compound; symmetry; system; method; remark; result
surface reaction CH3N* → CH3* + N* over θ-CuAl2(101) (Al/Cu termination); -; -; harmonic transition-state theory on RPBE//rev-vdW-DF2; -; "lg(k_fwd/s⁻¹) at 200 °C -9.0; lg(k_fwd/s⁻¹) at 300 °C -5.1; lg(k_fwd/s⁻¹) at 400 °C -2.3"
rutile TiO2; P42/mnm; Os on Ti's site, charge +1, spin 3/2, about D2h symmetry, nucleus: Ti with 6 O at 1.93 to 2.00 Å, 3.59 Å from the atom with the most spin, mean of 4 alike; r2SCAN on HSE06 geometries; -; Voronoi atomic spin population ρ 0.018 electrons
interstitially incorporated Na in amorphous GeS2; -; q = +1 e, Fermi level in mid-gap, arithmetic mean over the global-minimum sites of the cells; PBEsol on r2SCAN geometries; "not checked against measurements; a learned potential made the glass; the guest binds to a flaw of the glass in some cells; the glass settled further in some cells"; "solution energy with respect to elemental bulk Na -1.77 eV; dissolution energy with respect to a free Na atom -2.92 eV"
reaction of the F⁻ anion with Sc(OH)F(H2O)–OSc(OH)2(H2O) (model compound for Sc2O3) that cleaves the Sc–O linkage in water; -; 1 M etchant, 3 more waters treated explicitly, bond from the metal to the incoming group forms first; ωB97M-V/SMD//B3LYP-D4; "this method missed its lab check; includes the metal's uptake of water; the metal may hold too few waters; forms with a further bridge, which can be much lower, were left out"; "ΔG of TS1 for Sc-F bond formation at 25 °C with respect to the separate reactants -36.4 kJ/mol; G_rel(TS2) at 25 °C (Sc–O bond rupture, isolated reactants = 0) -48.4 kJ/mol"
2H-WSe2; P6_3/mmc; chlorine-hydrogen pair (Cl_Se–H_i), 2H structure with measured lattice constants, Cs-symmetric defect in charge state 0; hybrid DFT (HSE06); -; "H-W bond distance at the defect site 1.614 angstrom; Cl-H bond distance at the defect site 1.916 angstrom"
hexagonal La2O3; P-3m1; Y on La's site next to a vacancy of O, in its lowest form at each charge; DD-r2SCAN; "the supercell may bias an open shell's anisotropy; not checked against measurements"; "P_min (q = +1, EF at VBM), lowest principal value of the elastic dipole tensor Pij (P > 0 for expansion) -2.6 eV; elastic dipole tensor, middle principal component, q = +1, EF at VBM, positive if the defect expands the lattice -1.7 eV; P_max(q = +1, EF = E_VBM), largest eigenvalue of the elastic dipole tensor (positive = expansion) -1.3 eV"
a free-standing (001) film of 4 cation layers cut from tetragonal (P42/nmc) HfO2; -; indexed on a 3.6 × 3.6 × 5.2 Å cell, with 2 × (O replaced by 2 F) on each face per 25 Å² cell; r2SCAN+rVV10; "not checked against measurements; the film left that phase as it relaxed, and what it became depends on the search"; "excess normal force per unit width per face along the 5.04 Å cell edge (positive in tension) -0.76 N/m; excess stress per surface transverse to the 5.04 Å cell edge (positive values tensile) -6.59 N/m"
hydroxylated wurtzite ZnO(0001) (5.6 bridging OH/nm²); -; Al atom (bonded to 3 Cl, and to 2 O of the surface) of intact adsorbed AlCl3, 0.92 nm⁻² coverage; r2SCAN on r2SCAN+rVV10 geometries; "the slab has an unscreened polarization field; partly dissociated, with a bond stretched by over 18%; at best metastable, as a reacted form is lower; a bond of the surface opens"; "ground-state partial charge on Al from Bader analysis 2.44 e; Bader charge on Al in the core-hole state, including the charge of the hole 2.70 e; Bader electron gain ΔN of the adsorbate in response to core ionization (overestimates the transferred charge) 0.32"